Calculated properties

amorphous InGaZnO<sub>4</sub> generated with a cooling rate of 270 K/ps, In atom (bonded to 6 O; 3.75 Å from the defect) at an O vacancy (charge 0; the missing O was bonded to 2 In and 1 Ga; nearest metals In at 1.7 Å, In at 1.8 Å, Ga at 2.4 Å, Ga at 3.5 Å and In at 3.7 Å); LAK on r²SCAN geometries (remark: such values missed their lab check, which had only other elements; a learned potential made the glass; includes a lasting rearrangement of the glass); ¹¹⁵In quadrupolar coupling constant C_Q 202 MHz